(110)-oriented monoclinic Rb₂TeO₂F₄ surface (C2/m, no. 12), 20.7 Å film | hybrid DFT (HSE06) | mean distance to the closest neighbouring atom 2.123 Å | geometric slab thickness excluding atomic radii 18.91 Å | minimum interatomic distance 1.795 Å
(100)-oriented tetragonal PuOBr surface (P4/nmm, no. 129), 6.1 Å film | DFT (PBEsol) | mean distance to the closest neighbouring atom 2.469 Å | geometric slab thickness excluding atomic radii 3.896 Å | minimum interatomic distance 2.145 Å
(101̄0)-oriented trigonal AuNiBi₂ surface (P3̄m1, no. 164), 7.5 Å film | DFT (r2SCAN) | mean distance to the closest neighbouring atom 2.688 Å | geometric slab thickness excluding atomic radii 6.115 Å | minimum interatomic distance 2.668 Å
(101̄0)-oriented trigonal CoAl₃ surface (P3̄m1, no. 164), 14.6 Å film | DFT (r2SCAN) | mean distance to the closest neighbouring atom 2.480 Å | geometric slab thickness excluding atomic radii 12.90 Å | minimum interatomic distance 2.359 Å
La₃AuZn₂, (110)-cut slab, about 8 Å thick, with Cu for the outermost Au | DFT (PBEsol) | mean distance to the closest neighbouring atom 3.081 Å | geometric thickness (center to center of the outermost atoms) 5.142 Å | separation between a replacement atom and the closest atom in the rest of the thin film 2.933 Å
(100)-oriented orthorhombic FeSeO₄ surface (Pmn2₁, no. 31), 11.9 Å film | hybrid DFT (HSE06) (remark: not the ground state) | mean distance to the closest neighbouring atom 1.702 Å | geometric slab thickness excluding atomic radii 11.57 Å | minimum interatomic distance 1.612 Å
(010)-oriented orthorhombic Mg₂CdS₃ surface (Fdd2, no. 43), 18.1 Å film | hybrid DFT (HSE06) | mean distance to the closest neighbouring atom 2.438 Å | geometric slab thickness excluding atomic radii 16.39 Å | minimum interatomic distance 2.360 Å
BaCuSbSe3 (P21/m), (010) surface, 6.2 Å film | hybrid DFT (HSE06) | mean distance to the closest neighbouring atom 2.592 Å | geometric slab thickness excluding atomic radii 4.636 Å | minimum interatomic distance 2.351 Å
TaRu₅Si₄, (101)-cut slab, about 9 Å thick (on the ordered crystal's own axes), with Mo for the outermost Ru | DFT (PBEsol) | mean distance to the closest neighbouring atom 2.455 Å | geometric thickness (center to center of the outermost atoms) 7.915 Å | separation between a replacement atom and the closest atom in the rest of the thin film 2.581 Å
ScAuGa (P63/mmc), (11-20) surface, 4.4 Å film | DFT (r2SCAN) | mean distance to the closest neighbouring atom 2.746 Å | geometric slab thickness excluding atomic radii 2.651 Å | minimum interatomic distance 2.708 Å
Au3Zn (P-6m2), (11-20) surface, 8.7 Å film | DFT (r2SCAN) | mean distance to the closest neighbouring atom 2.632 Å | geometric slab thickness excluding atomic radii 7.285 Å | minimum interatomic distance 2.566 Å
(101)-oriented tetragonal YB₄ surface (P4/mbm, no. 127), 3.5 Å film | DFT (r2SCAN) | mean distance to the closest neighbouring atom 1.808 Å | geometric slab thickness excluding atomic radii 2.720 Å | minimum interatomic distance 1.550 Å